Simulation summary

[DFT (PBEsol)] trigonal Pd3PtAg2S6 in P-3m1, no. 164, at 8 GPa: min. optical phonon freq. at Γ (imag. as negative) = 77.37 cm⁻¹